According to PET-OMat-S (machine-learned potential), BiIn2NiSn (P3m1) (remark: without LO-TO splitting) has an ω_max(Γ) of 182 cm^-1.